Calculated properties

iPrOH adsorbed on chlorinated rutile TiO2(110), with 2.6 terminal Cl and 2.6 bridging Cl per nm², non-dissociative adsorption, θ = 0.87 nm⁻² by r2SCAN+rVV10 -> min. d(O–Ti), adsorbate O to surface Ti 2.08 Å, smallest H-acceptor separation among adsorbate-donated O-H···Cl hydrogen bonds 2.06 Å, largest C-O bond length change upon adsorption 0.042 Å, largest O-H bond length change upon adsorption 0.026 Å, maximum adsorption-induced C–C bond length change -0.012 Å